| crystal | case | method | remark | result |
|---|---|---|---|---|
| fcc Ir(111) / one sheet of h-BN / fcc Ir(111) junction | listed from the bottom up, matched at 13:16:13 surface cells, strained by up to 1.2%, each crystal's close-packed rows turned from the last one's by 14° then 14°, the two leads twinned, taking the sheet's zigzag rows | PBEsol + SOC + Landauer transport | the same calculation in r2SCAN missed its lab check on sharp joins of pure metals; an idealized interface | resistance-area product 5.88 fΩ m²; average electron reflection coefficient 91.3 %; Landauer conductance divided by cross-sectional area 0.1552 ×10¹⁵ S/m² |
| hcp Ru(0001) / D513 Ni2Al3(11-20) junction | stacking from bottom to top, 11:2 coincidence cell, strain ≤ 2.3%, close-packed rows rotated by 2° from one crystal to the next | r²SCAN + Landauer transport | this method missed its lab check on sharp joins of pure metals; an idealized interface | resistance-area product 2.49 fΩ m²; mean electron reflection probability for incidence from the lower Ru 84.1 %; average electron reflection probability on incidence from the upper Ni2Al3 51.1 %; Landauer conductance divided by cross-sectional area 0.2716 ×10¹⁵ S/m² |
| Σ9 (114)[1-10] symmetric tilt grain boundary in CsCl-type RuAl | - | r²SCAN + Landauer transport | this method missed its lab check on pure metals' clean boundaries | resistance-area product 0.806 fΩ m²; average electron reflection coefficient 51.4 %; Landauer conductance divided by cross-sectional area 0.6377 ×10¹⁵ S/m² |
| fcc Ir(111)/C/fcc Ir(111) junction with 12.1 C atoms per nm² | bottom-to-top order, close-packed directions parallel, both leads aligned | LAK + Landauer transport | the same calculation in r2SCAN missed its lab check on sharp joins of pure metals; an idealized interface; a lower structure may exist | resistance-area product 1.50 fΩ m²; average electron reflection coefficient 73.6 %; Landauer conductance divided by cross-sectional area 0.4903 ×10¹⁵ S/m² |
| (101) twin boundary in the C54 phase of TiSi2 | cell setting with a < b < c | LAK + Landauer transport | the same calculation in r2SCAN missed its lab check on pure metals' clean boundaries | resistance-area product 0.935 fΩ m²; average electron reflection coefficient 37.7 %; Landauer conductance divided by cross-sectional area 0.4032 ×10¹⁵ S/m² |
| Os2Al3-type Ru2Al3 90° (1 0 -3)/(-5 3 6) asymmetric GB | - | LAK + Landauer transport | the same calculation in r2SCAN missed its lab check on pure metals' clean boundaries | resistance-area product 3.04 fΩ m²; mean electron reflection probability for incidence from the (1 0 -3) grain 55.8 %; mean electron reflection probability for incidence from the (-5 3 6) grain 61.7 %; Landauer conductance divided by cross-sectional area 0.1933 ×10¹⁵ S/m² |
| bcc Mo(110) / L12 Al3Zr(111) junction | bottom → top, 12:3 surface cells, ε_max = 2.9%, close-packed rows ∥ | PBEsol + Landauer transport | the same calculation in r2SCAN missed its lab check on sharp joins of pure metals; an idealized interface | resistance-area product 1.58 fΩ m²; mean electron reflection probability for incidence from the lower Mo 67.8 %; average electron reflection probability on incidence from the upper Al3Zr 51.8 %; Landauer conductance divided by cross-sectional area 0.3782 ×10¹⁵ S/m² |
| Σ5 (310)[001] symmetric tilt grain boundary in rock-salt TiN | - | PBEsol + Landauer transport | the same calculation in r2SCAN missed its lab check on pure metals' clean boundaries | resistance-area product 1.49 fΩ m²; average electron reflection coefficient 63.9 %; Landauer conductance divided by cross-sectional area 0.4294 ×10¹⁵ S/m² |
| W-terminated WC-type WC(0001) / fcc Ir(111) junction | stacking from bottom to top, 12:13 coincidence cell, strain ≤ 1.5%, close-packed rows rotated by 16° from one crystal to the next | LAK + Landauer transport | the same calculation in r2SCAN missed its lab check on sharp joins of pure metals; an idealized interface | resistance-area product 6.49 fΩ m²; average electron reflection probability R from the lower WC side 46.7 %; average probability that an electron coming from the upper Ir is reflected 94.0 %; Landauer conductance divided by cross-sectional area 0.1084 ×10¹⁵ S/m² |
| Σ17 (223)[1-10] symmetric tilt grain boundary in CsCl-type NiAl | - | LAK + Landauer transport | the same calculation in r2SCAN missed its lab check on pure metals' clean boundaries | resistance-area product 0.667 fΩ m²; average electron reflection coefficient 41.5 %; Landauer conductance divided by cross-sectional area 0.6230 ×10¹⁵ S/m² |
| Σ27 (552)[1-10] symmetric tilt grain boundary in fcc Rh | - | r²SCAN + Landauer transport | this method missed its lab check | resistance-area product 0.437 fΩ m²; average electron reflection coefficient 49.8 %; Landauer conductance divided by cross-sectional area 1.140 ×10¹⁵ S/m² |
| symmetric tilt grain boundary in hcp Ru with tilt axis [1-210] and grain boundary plane (30-35) | - | r²SCAN + Landauer transport | this method missed its lab check; may not be converged | resistance-area product 0.661 fΩ m²; average electron reflection coefficient 53.1 %; Landauer conductance divided by cross-sectional area 0.8029 ×10¹⁵ S/m² |
| Σ33 (441)[1-10] symmetric tilt grain boundary in CsCl-type RhAl | - | PBEsol + Landauer transport | the same calculation in r2SCAN missed its lab check on pure metals' clean boundaries | resistance-area product 3.47 fΩ m²; average electron reflection coefficient 59.6 %; Landauer conductance divided by cross-sectional area 0.1719 ×10¹⁵ S/m² |
| contact between the (110) face of body-centered cubic tungsten and the (001) face of ZrSi2 in the C49 structure | stacking from bottom to top, 12:3 coincidence cell, strain ≤ 2.2%, close-packed rows rotated by 17° from one crystal to the next | LAK + Landauer transport | the same calculation in r2SCAN missed its lab check on sharp joins of pure metals; an idealized interface; may not be converged | resistance-area product 3.91 fΩ m²; mean electron reflection probability for incidence from the lower W 76.2 %; average electron reflection probability on incidence from the upper ZrSi2 55.8 %; Landauer conductance divided by cross-sectional area 0.1687 ×10¹⁵ S/m² |
| the Al-terminated θ-CuAl2(110) / 11.5 C atoms per nm² / Al2-terminated θ-CuAl2(110) junction | listed from the bottom up, close-packed rows parallel | r²SCAN + Landauer transport | this method missed its lab check on sharp joins of pure metals; an idealized interface; may not be converged; a lower structure may exist | resistance-area product 3.00 fΩ m²; average electron reflection coefficient 72.9 %; Landauer conductance divided by cross-sectional area 0.2427 ×10¹⁵ S/m² |
| Σ13 (320)[001] symmetric tilt grain boundary in bcc W | - | r²SCAN + Landauer transport | this method missed its lab check | resistance-area product 1.20 fΩ m²; average electron reflection coefficient 50.0 %; Landauer conductance divided by cross-sectional area 0.4162 ×10¹⁵ S/m² |